Computed values

Formula, System, Theory, Remark, Result
amorphous SiO2 film surface with an areal OH density of 4.1/nm², "reaction O-H* + MoO2Cl2 → O-MoO2Cl* + HCl at a full inhibitor layer of (dimethylamino)dimethyl(octyl)silane (bound by SiMe2(nOct)(NMe2) + H* → SiC10H23* + C2H7N; 2.8 per nm²), less one molecule per cell,, 1.45 nm² cell", r2SCAN+rVV10, one patch of a glass that a learned potential made; the reference layer relaxed to a lower form; the slab has a lower form, Bader charge of the reacting Mo atom at the transition state 2.57 e; Bader charge of the reacting Cl atom at the transition state -0.53 e
amorphous HfO2 film surface with an areal OH density of 6.7/nm², "reaction O-H* + Hf(NMe2)4 → O-Hf(NMe2)3* + HNMe2 (Hf(NMe2)4 = tetrakis(dimethylamido)hafnium) at a full inhibitor layer of pinacolborane (bound by HBpin + H* → BC6H12O2* + H2; 3.3 per nm²), less one molecule per cell,, 1.19 nm² cell, gas at 10 Pa", transition-state theory on rev-vdW-DF2//r2SCAN+rVV10, "not checked against measurements; a surface atom is drawn up, over an unknown barrier; an unconfirmed saddle; one patch of a glass that a learned potential made; the separated products may be too high; with estimated vibrations", "log10 of the net rate per site in s⁻¹, ignoring competing reactions (150 °C) -31.2; log10 of the net rate per site in s⁻¹, ignoring competing reactions (250 °C) -26.3; log10 of the net rate per site in s⁻¹, ignoring competing reactions (350 °C) -22.9"
bare TiN(100) surface, "bis(ethylcyclopentadienyl)ruthenium adsorbed on a full inhibitor layer of acetone (bound by acetone → C3H5O* + ½ H2; 3.4 per nm²), 1.78 nm² cell", optB88-vdW//r2SCAN+rVV10, not checked against measurements, molecular adsorption energy (negative if bound) -0.88 eV
clean Ru(0001), "tris(dimethylamino)silane adsorbed on a full inhibitor layer of butanethiol (bound by BuSH → C4H9S* + ½ H2; 5.7 per nm²), 1.57 nm² cell, gas at 10 Pa", transition-state theory on r2SCAN+rVV10, not checked against measurements; with estimated vibrations, "log10 of the equilibrium fractional coverage by the intact molecule, ignoring reactions (250 °C) -9.9"
clean W(110), "trimethylaluminium adsorbed on a full inhibitor layer of aniline (bound by aniline → C6H6N* + ½ H2; 2.7 per nm²), less one molecule per cell,, 1.48 nm² cell", rev-vdW-DF2//r2SCAN+rVV10, not checked against measurements, molecular adsorption energy (negative if bound) -1.74 eV
clean Cu(111), "tricarbonyl(trimethylenemethane)ruthenium adsorbed on a full inhibitor layer of thiophene (bound by thiophene → C4H3S* + ½ H2; 4.7 per nm²), less one molecule per cell,, 1.48 nm² cell, gas at 10 Pa", transition-state theory on r2SCAN+rVV10, "not checked against measurements; the inhibitors move aside, over an unknown barrier; with estimated vibrations", "log10 of the equilibrium fractional coverage by the intact molecule, ignoring reactions (250 °C) -9.2"